DFT results

Formula	System	Method	Remark	Formation energy (against H2O(g), CH4(g) and H2(g)) [eV]
HCOO adsorbed on Ir(111) precovered with 1.9 (EtCp) per nm²	1.61 nm² cell	r2SCAN+rVV10//rev-vdW-DF2	the same calculation in rev-vdW-DF2 missed its lab check on clean surfaces	1.23